Calculations on BeHgS2 [P-4m2] (-1.5% uniaxial deformation along [001]) with GLLB-SC yield a calculated Eg (direct) of 2.220 eV.